DFT results

With SevenNet-l3i5+D3(BJ) (machine-learned potential), we obtain for Sr₂OIBr (#46) a formation energy of -2.5 eV atom⁻¹.
With AM05, we obtain for RbBrF₂ (#194) a single-crystal elastic constant C44 of -0.16 GPa.
With r²SCAN+rVV10, we obtain for Sn₂TiSe₆ (#12) a lowest optical phonon frequency at Γ (imaginary shown as negative) of -109.6 cm^-1.
With PET-OMAD-S+D3(BJ) (machine-learned potential), we obtain for W₂SnS₃Se₃ (#8) a volume of 19 Å³/atom.
Calculations on MgZn₃Se₃Te (#38) ((001)-plane biaxial strain: -3%) with DFT-r2SCAN (remark: without LO-TO splitting) yield a maximum zone-center phonon frequency (no LO-TO splitting) of 304 cm^-1.
Calculations on Pb₂ZrNbO₆ (#160) with SevenNet-0 (machine-learned potential) yield a lowest optical phonon frequency at Γ (imaginary shown as negative) of -49.83 cm^-1.
Calculations on HfTiMoAu (#99) with WC (remark: doubtful) yield a density of states within about 0.2 eV of the Fermi energy of 0.775 states/eV per atom.
Calculations on Hf3Si4C7 (R3m) with DFT-HSE06 (remark: without LO-TO splitting) yield a maximum zone-center phonon frequency (no LO-TO splitting) of 884 cm^-1.
Calculations on CoNiCu₁₀ (#12) with DFT-PBEsol yield a bulk modulus of 177 GPa.
Calculations on As3PS6 (Pm) with DFT (LDA) yield a calculated lowest direct bandgap of 0.542 eV.
With DFT-PBEsol, we obtain for TaCo2B4 (Immm) (remark: without LO-TO splitting) a maximum zone-center phonon frequency (no LO-TO splitting) of 823 cm^-1.
Calculations on InAl₂NP₂ (#119) (under uniaxial strain of -4.5% in the [001] direction, other dimensions fixed) with DFT-r2SCAN yield a calculated band gap Eg of 1.0 eV.
Calculations on ScHfIrAg (#216) with DFT (LDA) yield a calculated band gap Eg of 0.0 eV.
With r²SCAN+D3(BJ), we obtain for PbZnBr2I2 (C2/m) a mass density of 5.630 g/cc, a mean nearest-neighbour distance of 2.789 Å, a lattice parameter a of 14.78 Å, a b lattice parameter of 4.160 Å, a lattice constant c of 7.513 Å and a lattice angle β of the conventional cell of 118.8 °.
With SevenNet-0 (machine-learned potential), we obtain for Ga₃In₂P₄Sb (#8) a bulk modulus of 56 GPa.
Calculations on Ta2Sn (I4/mmm) with optB88-vdW yield a calculated band gap Eg of 0.0 eV.